According to DD-PBE0 on HSE06 geometries, As on the Si site neighboring Ti on the Si site in 4H-CSi (4H polytype, charge 0, spin 1/2, on the hexagonal site of Si and the quasi-cubic site of Si, about Cs symmetry, nucleus: Ti with 4 C at 2.01 to 2.13 Å, part of the defect and with the most spin) has an atomic spin population (Voronoi partitioning) of 0.752 electrons. At the PBEsol on HSE06 geometries level, F on the O site neighboring Sr on the Hf site in ferroelectric orthorhombic HfO₂ (charge 0, spin 1/2, on the O site with 3 Hf at a mean 2.10 Å, about C1 symmetry, nucleus: F with 2 Hf at 2.09 to 2.18 Å and 1 Sr at 2.44 Å, part of the defect, 3.4 Å from the atom with the most spin) (remark: this charge is never the stable one; the electron may be partly the host's own) shows an atomic spin population (Voronoi partitioning) of 0.000 electrons. According to DD-PBE0 on HSE06 geometries, P on the Si site neighboring a Si-site vacancy in HfO₄Si (I4₁/amd) (charge 0, spin 1/2, about C1 symmetry, nucleus: Si with 4 O at 1.62 to 1.63 Å, 2.9 Å from the atom with the most spin) has an atomic spin population (Voronoi partitioning) of 0.000 electrons. At the DD-PBE0 on HSE06 geometries level, Hg on the Si site in zinc-blende Si₀.₅Ge₀.₅ (F4̄3m) (an ordered alloy, charge 0, spin 1, about C3v symmetry, nucleus: Si with 4 Ge at 2.40 Å, 5.97 Å from the atom with the most spin, mean of 6 alike) (remark: the ground state is unsure) shows an atomic spin population (Voronoi partitioning) of 0.018 electrons. According to PBEsol on HSE06 geometries, Se on the N site in β-N₄Si₃ (charge -2, spin 1/2, on the N site with 3 Si at a mean 1.74 Å, about C1 symmetry, nucleus: Si with 4 N at 1.70 to 1.75 Å, 5.51 Å from the atom with the most spin) (remark: this charge is never the stable one) has an atomic spin population (Voronoi partitioning) of 0.005 electrons. At the r²SCAN on HSE06 geometries level, Au on the Zr site in m-O₂Zr (charge 0, spin 1/2, about C1 symmetry, nucleus: Au with 4 O at 1.94 to 2.01 Å, part of the defect, 3.03 Å from the atom with the most spin) (remark: this charge is never the stable one) shows an atomic spin population (Voronoi partitioning) of 0.014 electrons. According to HSE, La on the Zr site neighboring H at an interstitial site in ordered Hf₀.₅Zr₀.₅O₂ (Pc) (polar orthorhombic phase, Hf and Zr in alternate (001) planes, charge -1, spin 1/2, about C1 symmetry, nucleus: Hf with 7 O at 2.06 to 2.23 Å, 3.37 Å from the atom with the most spin) (remark: this charge is never the stable one) has an atomic spin population (Voronoi partitioning) of 0.021 electrons, a s-projected spin magnetization within the atom's PAW sphere of 0.001 electrons and a d-orbital spin population in the atom's PAW sphere of 0.021 electrons. At the HSE level, a N-on-O antisite defect neighboring a N-on-O antisite defect in N₂OSi₂ (Cmc2₁) (charge -1, spin 1/2, about Cs symmetry, nucleus: Si with 1 O at 1.62 Å and 3 N at 1.72 Å, 4.17 Å from the atom with the most spin, mean of 2 alike) (remark: this charge is never the stable one) shows an atomic spin population (Voronoi partitioning) of 0.003 electrons, a s-projected spin magnetization within the atom's PAW sphere of 0.001 electrons, a p-orbital spin population in the atom's PAW sphere of 0.001 electrons and a d-orbital spin population in the atom's PAW sphere of 0.001 electrons.